GAM predicts that CoPdZrSi₂ (space group F222) (ordered variant in F222) has a calculated band gap of 0.00 eV.
TM gives TiSHCl (space group R3m) (-0.8% biaxial strain in the (0001) plane) a calculated band gap of 1.41 eV.
HSE06+D3 gives tetragonal CHN (space group I4mm) (at 3 GPa) a calculated band gap of 7.90 eV.
GGA-PBEsol predicts that Sc₃Pd₂Cu (space group P-3m1) (lattice parameters set to Sc₃Au₂Cu values) has a calculated band gap of 0.00 eV.